caesium calcium iodide (R-3c), (10-10) face, d<sub>slab</sub> = 7.5 Å / PET-OMat-S (machine-learned potential) / surface energy 0.1 J/m2
1T-Li<sub>2</sub>NiO<sub>2</sub>, (0001) face, d<sub>slab</sub> = 4.9 Å / HSE12s / ionization energy 4.4 eV
thulium monosulphide (Fm-3m), (001) face, d<sub>slab</sub> = 5.5 Å / r2SCAN (remark: doubtful: the average over energy may be far from the value at the Fermi level itself, and can even change the other way) / density of states within about 0.2 eV of the Fermi level 2.796 states/eV per atom
hR24-tungsten triboride, (10-10) face, d<sub>slab</sub> = 7.5 Å / SevenNet-0 (machine-learned potential) / surface energy 2.9 J/m2
Y<sub>3</sub>CuZn<sub>2</sub> (P4/mmm), (101) face, d<sub>slab</sub> = 9.9 Å / r²SCAN+D3(BJ)-ATM / surface energy 1.5 J/m2
ZnSnSbBi (R3m), (11-20) face, d<sub>slab</sub> = 9.1 Å / r2SCAN / ionization energy 4.4 eV
Fe<sub>3</sub>Co<sub>2</sub>Si<sub>3</sub> (Cmmm) / PBEsol / density of states within about 0.4 eV of the Fermi level 0.665 states/eV per atom / spin polarisation near the Fermi level 4.93 % / largest spin moment on one atom 2.639 μB / magnetocrystalline anisotropy (positive for an easy axis) 0.046 meV/atom / magnetocrystalline anisotropy per volume (positive for an easy axis) 0.701 MJ/m³ / orbital moment of the most magnetic element 0.022 μB
Y<sub>2</sub>RhZn<sub>6</sub> (P-3m1), (11-20) face, d<sub>slab</sub> = 11.1 Å / r²SCAN+SOC (remark: doubtful: it includes the strain energy of another functional's geometry) / surface energy 1.3 J/m2
Sr<sub>2</sub>PtIn<sub>6</sub> (P-3m1), (10-10) face, d<sub>slab</sub> = 17.1 Å / HSE06 (remark: doubtful: it includes the strain energy of another functional's geometry) / surface energy 0.5 J/m2
InGa<sub>5</sub>N<sub>5</sub>Sb (P3m1) / SOGGA / density of states within about 0.4 eV of the Fermi level 0.113 states/eV per atom
Ta<sub>3</sub>NbZn<sub>12</sub> (P-6m2) / r²SCAN+D3(BJ)-ATM+SOC / density of states within about 0.4 eV of the Fermi level 0.501 states/eV per atom
BaGe<sub>7</sub>P<sub>12</sub> (R-3), tin substituting for germanium (Sn<sub>Ge</sub>) (6-fold site), 1 of 14 replaced / PBEsol / substitution energy -0.2 eV
PtSi, (100) film, about 8 Å thick, with Ge for the outermost Si / rev-vdW-DF2 / density of states within about 0.2 eV of the Fermi level 0.443 states/eV per atom
V<sub>4</sub>PS<sub>8</sub> (F-43m), chromium substituting for vanadium (Cr<sub>V</sub>), 1 of 8 replaced / PET-OMat-S (machine-learned potential) / substitution energy 0.5 eV
SrZnGa (P6<sub>3</sub>/mmc), (11-20) face, d<sub>slab</sub> = 9.1 Å / r2SCAN / surface energy 0.9 J/m2
TiV<sub>2</sub>WSi<sub>8</sub> (P2), neutral vanadium vacancy (Vac<sub>V</sub>) (10-fold site), 36-atom supercell / r2SCAN / mean outward shift of the defect site's first shell of neighbours -0.027 Å / largest shift of a host atom 0.126 Å